DFT results

[r²SCAN] Y3Sc2AlN6 (P1): cell parameter a = 6.526 Å, b-axis length = 6.511 Å, lattice constant c = 7.504 Å
[HSE06] bridgmanite (magnesium metasilicate), Pb dopant on a Si site, 12.5% Pb: cell parameter a = 5.025 Å, b-axis length = 7.056 Å, lattice constant c = 4.840 Å, ⟨d⟩ from the doped site to its 6 NNs = 2.063 Å, volumetric strain based on volume per atom = 6.130 %
[HSE06] AlGaS2Te (Cm): cell parameter a = 13.38 Å, b-axis length = 3.773 Å, lattice constant c = 5.440 Å, crystallographic density Dx = 3.813 g cm⁻³, mean nearest-neighbour distance = 2.355 Å, average distance from Te to its 2 nearest neighbors = 2.527 Å
[r²SCAN] LaNi6Cu6 (C2/m): cell parameter a = 9.578 Å, b-axis length = 8.341 Å, lattice constant c = 4.721 Å
[r²SCAN] In4AlSb5 (I-4m2): cell parameter a = 4.589 Å, lattice constant c = 32.26 Å
[r²SCAN] PdWP2 (P6_3/mmc): cell parameter a = 3.415 Å, lattice constant c = 11.98 Å, crystallographic density Dx = 9.672 g cm⁻³, mean nearest-neighbour distance = 2.464 Å, min. internuclear distance = 2.453 Å
[HSE06] Cs3H2F (I4/mmm): cell parameter a = 4.426 Å, lattice constant c = 18.77 Å, crystallographic density Dx = 3.790 g cm⁻³, mean nearest-neighbour distance = 3.083 Å, min. internuclear distance = 3.055 Å
[PBEsol] GdBi (gadolinium bismuthide) (Fm-3m): cell parameter a = 6.293 Å, crystallographic density Dx = 9.761 g cm⁻³, mean nearest-neighbour distance = 3.147 Å, min. internuclear distance = 3.147 Å; vs experimental value: a = 6.311 Å (NaCl type)